Calculated properties

- CsVP2O7 in P21/c: r²SCAN+U mean Bader atomic volume of cesium 33.6 Å^3, mean Bader atomic volume of vanadium 8.1 Å^3, mean Bader atomic volume of phosphorus 2.8 Å^3, mean Bader atomic volume of oxygen 15.5 Å^3
- AuMg$_{8}$Pt$_{2}$ in Immm, no. 71: r2SCAN mean Bader atomic volume of magnesium 6.9 Å^3, mean Bader atomic volume of platinum 49.5 Å^3, mean Bader atomic volume of gold 49.1 Å^3
- CaIn$_{6}$Mg in P-6m2, no. 187: r2SCAN mean Bader atomic volume of calcium 14.6 Å^3, mean Bader atomic volume of magnesium 9.1 Å^3, mean Bader atomic volume of indium 29.7 Å^3
- Mn$_{2}$O$_{5}$Si in Pnnm, no. 58: r²SCAN+U mean Bader atomic volume of manganese 8.6 Å^3, mean Bader atomic volume of silicon 2.8 Å^3, mean Bader atomic volume of oxygen 14.6 Å^3
- CsUSe2F in P21/m: r²SCAN+rVV10 mean Bader atomic volume of cesium 38.3 Å^3, mean Bader atomic volume of uranium 20.6 Å^3, mean Bader atomic volume of selenium 40.4 Å^3, mean Bader atomic volume of fluorine 17.3 Å^3
- LaMn$_{2}$Ni$_{3}$ in P6/mmm, no. 191: r2SCAN mean Bader atomic volume of lanthanum 20.9 Å^3, mean Bader atomic volume of manganese 12.9 Å^3, mean Bader atomic volume of nickel 15.7 Å^3
- CoCs$_{2}$F$_{6}$Tl in Immm, no. 71: r²SCAN+U mean Bader atomic volume of cesium 34.3 Å^3, mean Bader atomic volume of thallium 26.1 Å^3, mean Bader atomic volume of cobalt 7.2 Å^3, mean Bader atomic volume of fluorine 15.1 Å^3
- Mg3Rh4B2 in P2/m: r2SCAN mean Bader atomic volume of magnesium 5.5 Å^3, mean Bader atomic volume of rhodium 21.6 Å^3, mean Bader atomic volume of boron 7.0 Å^3
- InP$_{3}$Si in Pnma, no. 62: r2SCAN mean Bader atomic volume of indium 17.5 Å^3, mean Bader atomic volume of silicon 8.9 Å^3, mean Bader atomic volume of phosphorus 25.4 Å^3
- GeHf$_{2}$NiSi in C2/m, no. 12: r2SCAN mean Bader atomic volume of hafnium 14.5 Å^3, mean Bader atomic volume of nickel 14.1 Å^3, mean Bader atomic volume of germanium 20.6 Å^3, mean Bader atomic volume of silicon 15.7 Å^3
- BeBr$_{5}$RbSn in C2/c, no. 15: r²SCAN+rVV10 mean Bader atomic volume of rubidium 29.9 Å^3, mean Bader atomic volume of beryllium 2.2 Å^3, mean Bader atomic volume of tin 23.9 Å^3, mean Bader atomic volume of bromine 41.1 Å^3
- CaGeHNaO$_{4}$ in P2$_{1}$, no. 4: r2SCAN mean Bader atomic volume of sodium 8.8 Å^3, mean Bader atomic volume of calcium 12.0 Å^3, mean Bader atomic volume of germanium 8.3 Å^3, mean Bader atomic volume of oxygen 17.2 Å^3, mean Bader atomic volume of hydrogen 1.3 Å^3
- Sr3CaPd in Cm: r2SCAN mean Bader atomic volume of strontium 37.9 Å^3, mean Bader atomic volume of calcium 36.1 Å^3, mean Bader atomic volume of palladium 54.2 Å^3
- O$_{4}$TaW in Cmmm, no. 65: r²SCAN+U mean Bader atomic volume of tantalum 9.2 Å^3, mean Bader atomic volume of tungsten 12.9 Å^3, mean Bader atomic volume of oxygen 12.5 Å^3
- As$_{4}$La$_{3}$Rh$_{4}$ in Immm, no. 71: r2SCAN mean Bader atomic volume of lanthanum 20.9 Å^3, mean Bader atomic volume of rhodium 19.9 Å^3, mean Bader atomic volume of arsenic 20.1 Å^3
- AlMg$_{2}$Si$_{2}$ in P4/mbm, no. 127: r2SCAN mean Bader atomic volume of magnesium 6.4 Å^3, mean Bader atomic volume of aluminum 13.1 Å^3, mean Bader atomic volume of silicon 31.6 Å^3
- CH$_{5}$NaO$_{6}$P$_{2}$ in P2$_{1}$/c, no. 14: r²SCAN+rVV10 mean Bader atomic volume of sodium 8.1 Å^3, mean Bader atomic volume of hydrogen 3.1 Å^3, mean Bader atomic volume of carbon 12.9 Å^3, mean Bader atomic volume of phosphorus 3.4 Å^3, mean Bader atomic volume of oxygen 17.3 Å^3
- Ge$_{3}$Pt$_{2}$Sc$_{2}$ in Cmcm, no. 63: r2SCAN mean Bader atomic volume of scandium 11.8 Å^3, mean Bader atomic volume of platinum 21.1 Å^3, mean Bader atomic volume of germanium 19.2 Å^3
- Cs$_{2}$MnSe$_{2}$ in Ibam, no. 72: r²SCAN+rVV10 mean Bader atomic volume of cesium 40.0 Å^3, mean Bader atomic volume of manganese 14.2 Å^3, mean Bader atomic volume of selenium 41.6 Å^3
- CaGeRh$_{2}$Si in I4mm, no. 107: r2SCAN mean Bader atomic volume of calcium 13.1 Å^3, mean Bader atomic volume of rhodium 19.9 Å^3, mean Bader atomic volume of germanium 18.5 Å^3, mean Bader atomic volume of silicon 14.7 Å^3
- Ag$_{2}$BaSnTe$_{4}$ in I222, no. 23: r²SCAN+rVV10 mean Bader atomic volume of silver 24.2 Å^3, mean Bader atomic volume of barium 29.2 Å^3, mean Bader atomic volume of tin 23.7 Å^3, mean Bader atomic volume of tellurium 41.4 Å^3
- LaEuCuO4 in I4mm: r²SCAN+U mean Bader atomic volume of lanthanum 17.7 Å^3, mean Bader atomic volume of europium 14.7 Å^3, mean Bader atomic volume of copper 12.0 Å^3, mean Bader atomic volume of oxygen 12.8 Å^3
- RhPt6Ag in P4/mmm: r2SCAN mean Bader atomic volume of rhodium 13.3 Å^3, mean Bader atomic volume of platinum 16.0 Å^3, mean Bader atomic volume of silver 13.4 Å^3
- Ca$_{2}$Pd in Pnma, no. 62: r2SCAN mean Bader atomic volume of calcium 16.8 Å^3, mean Bader atomic volume of palladium 47.7 Å^3